DFT results

Compound; Space group; Case; Method; Remark; Result
CH3OH(ads) → CH2OH(ads) + H(ads) on Ru(0001) at a PF3 precoverage of 2.9 nm⁻²; -; 1.02 nm² cell; r2SCAN+rVV10//rev-vdW-DF2; the same calculation in rev-vdW-DF2 missed its lab check on clean surfaces' barriers; "reaction barrier measured from the adsorbed reactant 0.69 eV; ETS − E(separately adsorbed products) 0.91 eV; change in apparent activation energy relative to the clean surface, both measured from the gas phase -0.11 eV"
alpha-quartz SiO2; P3221; interstitial Ir, charge 0, spin 1/2, about C1 symmetry, nucleus: Ir with 2 O at 1.97 to 2.11 Å and 1 Si at 2.25 Å, part of the defect and with the most spin; PBEsol on HSE06 geometries; "transition-metal guests' couplings missed their lab check; much of the isotropic part may be the PAW potential's error; the PAW potential made test molecules' isotropic parts too large; the orbital term is left out, and may be large; the isotropic part lacks core polarization"; Fermi contact hyperfine coupling of ¹⁹³Ir 352 MHz